First-principles data

[rev-vdW-DF2] surface reaction CHCHCC* → CCHCC* + H* on the Si-terminated PtSi(011) surface (axes b < a < c): C-H distance in the transition state (breaking bond) = 1.48 Å, magnitude of the transition state's imaginary frequency (rigid slab) = 1166 cm-1, net Bader charge on the adsorbate in the transition state = -1.76 e, zero-point correction to the forward barrier = -0.18 eV
[transition-state theory on HSE06-D3(BJ)//r²SCAN+rVV10] amorphous Si3N4 with 4.3 NH2 and 4.3 NH per nm², reaction NH2* + Hacac → acac* + NH3 (Hacac = acetylacetone (enol)), 1.16 nm² cell, gas at 10 Pa (remark: r2SCAN+rVV10 missed its lab check on sticking probabilities; a higher saddle may lie on the way; an upper limit; its edge-sharing tetrahedra may be unusually reactive; one patch of a glass that a learned potential made; the slab has a lower form): Arrhenius activation energy of the reaction from the adsorbed state (250 °C) = 0.89 eV, log10 of the rate constant of the reaction from the adsorbed state in s⁻¹ (250 °C) = 3.0, log10 of the reaction probability per collision (250 °C) = -8.2
[DFT (r2SCAN)] amorphous In-Ga-Zn oxide (In:Ga:Zn = 1:1:2), O atom (bonded to 1 In and 2 Zn; 2.95 Å from the defect) at interstitial H (charge -1; as H on metal; nearest metals Zn at 1.7 Å, In at 1.9 Å, Zn at 3.2 Å, Ga at 3.3 Å and Ga at 3.3 Å) (remark: such values missed their lab check; a learned potential made the glass; usually not the lowest form at this charge): quadrupole coupling C_Q of ¹⁷O = 3.68 MHz, field-gradient asymmetry η = 0.60
[LAK on r²SCAN geometries] amorphous InGaZnO4 of low density (5.24 g/cm³), O atom (bonded to 1 In and 2 Ga at 1.88 to 2.10 Å), defect-free, quenched sample 5 (remark: such values missed their lab check; a learned potential made the glass): quadrupole coupling C_Q of ¹⁷O = 2.77 MHz